First-principles data

Rb2AgInBr6 (space group P21/c)
functional: r2SCAN+rVV10
V_zz(In): 1.05 ×10²¹ V/m²
In quadrupolar asymmetry parameter η_Q: 0.47
In NQCC (absolute value): 19.6 MHz
highest nuclear quadrupole resonance frequency of indium: 3.21 MHz

LaPdSn3 (space group I4mm)
functional: r2SCAN
V_zz(La): -0.71 ×10²¹ V/m²
La quadrupolar asymmetry parameter η_Q: 0.00
La NQCC (absolute value): 3.54 MHz
highest nuclear quadrupole resonance frequency of lanthanum: 0.758 MHz
V_zz(Pd): -1.81 ×10²¹ V/m²
Pd quadrupolar asymmetry parameter η_Q: 0.00

ClI3Sn2 (space group C2/m)
functional: r2SCAN+rVV10
V_zz(Cl): -1.25 ×10²¹ V/m²
Cl quadrupolar asymmetry parameter η_Q: 0.12
Cl NQCC (absolute value): 2.47 MHz
highest nuclear quadrupole resonance frequency of chlorine: 1.24 MHz

In6MgNiSr2 (space group P-3m1)
functional: r2SCAN
V_zz(In): -8.88 ×10²¹ V/m²
In quadrupolar asymmetry parameter η_Q: 0.29
In NQCC (absolute value): 166 MHz
highest nuclear quadrupole resonance frequency of indium: 27.4 MHz

CaGe2PtZn (space group I-4m2)
functional: r2SCAN
V_zz(Ca): -0.11 ×10²¹ V/m²
Ca quadrupolar asymmetry parameter η_Q: 0.00
Ca NQCC (absolute value): 0.106 MHz
highest nuclear quadrupole resonance frequency of calcium: 0.023 MHz
V_zz(Zn): -0.83 ×10²¹ V/m²
Zn quadrupolar asymmetry parameter η_Q: 0.00

BaYCr2O8 (space group C2)
functional: r2SCAN+U
V_zz(Y): -9.39 ×10²¹ V/m²
Y quadrupolar asymmetry parameter η_Q: 0.16

ScW5Mo6 (space group Immm)
functional: r2SCAN
V_zz(Sc): 0.72 ×10²¹ V/m²
Sc quadrupolar asymmetry parameter η_Q: 0.48
Sc NQCC (absolute value): 3.81 MHz
highest nuclear quadrupole resonance frequency of scandium: 0.797 MHz

Al7Sc (space group Fm-3m)
functional: r2SCAN
V_zz(Sc): 0.00 ×10²¹ V/m²

Ca2In8Zn (space group P4/mmm)
functional: r2SCAN
V_zz(Ca): -0.07 ×10²¹ V/m²
Ca quadrupolar asymmetry parameter η_Q: 0.00
Ca NQCC (absolute value): 0.071 MHz
highest nuclear quadrupole resonance frequency of calcium: 0.015 MHz

Al3IrSn2Y3 (space group P-62m)
functional: r2SCAN
V_zz(Sn): -16.0 ×10²¹ V/m²
Sn quadrupolar asymmetry parameter η_Q: 0.00

Al3LaSc2 (space group P4/mmm)
functional: r2SCAN
V_zz(La): -9.73 ×10²¹ V/m²
La quadrupolar asymmetry parameter η_Q: 0.00
La NQCC (absolute value): 48.5 MHz
highest nuclear quadrupole resonance frequency of lanthanum: 10.4 MHz
V_zz(Sc): 0.41 ×10²¹ V/m²
Sc quadrupolar asymmetry parameter η_Q: 0.00

NiS2SeY4 (space group P2/m)
functional: r2SCAN
V_zz(Ni): -4.48 ×10²¹ V/m²
Ni quadrupolar asymmetry parameter η_Q: 0.67
Ni NQCC (absolute value): 17.6 MHz
highest nuclear quadrupole resonance frequency of nickel: 9.40 MHz
V_zz(Se): 2.65 ×10²¹ V/m²
Se quadrupolar asymmetry parameter η_Q: 0.45

CuIn2Sc (space group I4/mmm)
functional: r2SCAN
V_zz(Sc): 0.57 ×10²¹ V/m²
Sc quadrupolar asymmetry parameter η_Q: 0.00
Sc NQCC (absolute value): 3.02 MHz
highest nuclear quadrupole resonance frequency of scandium: 0.647 MHz
V_zz(Cu): 0.12 ×10²¹ V/m²
Cu quadrupolar asymmetry parameter η_Q: 0.00

AgAlY2 (space group P4/mmm)
functional: r2SCAN
V_zz(Y): 0.41 ×10²¹ V/m²
Y quadrupolar asymmetry parameter η_Q: 0.32
V_zz(Ag): 0.46 ×10²¹ V/m²
Ag quadrupolar asymmetry parameter η_Q: 0.00
V_zz(Al): 0.74 ×10²¹ V/m²
Al quadrupolar asymmetry parameter η_Q: 0.00

Ag2BaF8Ru (space group P2/m)
functional: r2SCAN
V_zz(Ru): 18.8 ×10²¹ V/m²
Ru quadrupolar asymmetry parameter η_Q: 0.41
Ru NQCC (absolute value): 209 MHz
highest nuclear quadrupole resonance frequency of ruthenium: 60.8 MHz

AcHf2LiN4 (space group Cmcm)
functional: r2SCAN
V_zz(Hf): -13.2 ×10²¹ V/m²
Hf quadrupolar asymmetry parameter η_Q: 0.72
Hf NQCC (absolute value): 1072 MHz
highest nuclear quadrupole resonance frequency of hafnium: 217 MHz